Calculated properties

Crystal, Symmetry, System, Method, Remark, Result
CaF2, Fm-3m, -, PBEsol, -, directional harmonic mean hole mass ⟨1/m_h*⟩⁻¹ 2.045 m_0
C7H7NO2S4, P21/c, at 3 GPa, rVV10, doubtful, directional harmonic mean hole mass ⟨1/m_h*⟩⁻¹ 4.621 m_0
C10H9BrClNO2, P2_1, under 2 GPa pressure, LDA, doubtful, directional harmonic mean hole mass ⟨1/m_h*⟩⁻¹ 4.870 m_0
ordered Ba0.5Sr0.25Ca0.25S, P2/m, -, LDA, -, directional harmonic mean hole mass ⟨1/m_h*⟩⁻¹ 0.537 m_0
BeZnGe2N4, Ama2, -, r²SCAN, -, directional harmonic mean hole mass ⟨1/m_h*⟩⁻¹ 1.272 m_0; E − E(I-4 ordering) 68.87 meV per atom
C5H4N2O2, P21/m, -2% uniaxial strain along [010], HSE06+D3, doubtful, directional harmonic mean hole mass ⟨1/m_h*⟩⁻¹ 6.553 m_0
KNbO3, Amm2, +4.5% shear deformation between [001] and [100], WC, doubtful, directional harmonic mean hole mass ⟨1/m_h*⟩⁻¹ 1.614 m_0
ZrGa2F8, C2/m, -, PBEsol, -, directional harmonic mean hole mass ⟨1/m_h*⟩⁻¹ 1.525 m_0
Cs2BaCd2S4, C2/m, -, r²SCAN, doubtful, directional harmonic mean hole mass ⟨1/m_h*⟩⁻¹ 1.670 m_0
Si4H8N2S2, C2/c, -, rVV10, -, directional harmonic mean hole mass ⟨1/m_h*⟩⁻¹ 4.699 m_0
ordered PbMg0.5Zn1.5S3, Pm, constrained to the Cd2MgZn3S6 lattice, vdW-DF-C09, -, directional harmonic mean hole mass ⟨1/m_h*⟩⁻¹ 0.555 m_0
La2Hf2O5Se2, I4/mmm, +1.5% biaxial strain in the (001) plane, PBEsol, -, directional harmonic mean hole mass ⟨1/m_h*⟩⁻¹ 0.545 m_0; total energy per atom referenced to zero strain 5.333 meV per atom; avg. in-plane stress (+ = tension) 3.258 GPa